DFT results

We ran r2SCAN+rVV10 on TlCmTe2 in R-3m and found that its E(VB) − E(VB−1) in the spin channel of the valence-band maximum is 0.74 eV.
We ran r2SCAN meta-GGA on Sr3Ta4O12F2 in R-3m and found that its m_e* is 0.89 m0.
When Sr2PtScO6 in Fm-3m is calculated with r2SCAN meta-GGA, the magnitude of the spin contribution to the platinum magnetic moment in the presence of SOC is 0.06 Bohr magnetons and the net spin magnetic moment including spin–orbit interaction is 0.16 μB per formula unit.
When NiRh4ZnAl2 in P4/mmm is calculated with r2SCAN meta-GGA, the 3d-projected local density of states at the Fermi level per eV per nickel atom is 0.90, the 4d-projected local density of states at the Fermi level per eV per rhodium atom is 0.37, the 3d-projected local density of states at the Fermi level per eV per zinc atom is 0.010 and the 3p-projected local density of states at the Fermi level per eV per aluminum atom is 0.10.
We ran r2SCAN+rVV10 on C10H8O4N6 in P-1 and found that its average QTAIM atomic volume of C is 8.4 Å^3, its average QTAIM atomic volume of H is 6.1 Å^3, its average QTAIM atomic volume of O is 15.4 Å^3 and its average QTAIM atomic volume of N is 13.9 Å^3.
When Ca3Zn2Ge4 in C2/m is calculated with r2SCAN meta-GGA, the ⟨ε_2^inter⟩ (800–2500 nm) is 11.
We ran HSE06 hybrid DFT on RbCoFeF6 in P-1 and found that its calculated E_g (direct) is 2.67 eV.
We ran r2SCAN meta-GGA on Nb2RhPd in P4/mmm and found that its ratio of absorption cross-section to particle volume for a small sphere suspended in water at wavelengths of 400 to 700 nm is 12 μm²/μm³ and its ratio of absorption cross-section to particle volume for a small sphere suspended in water at wavelengths of 700 to 1350 nm is 3.3 μm²/μm³.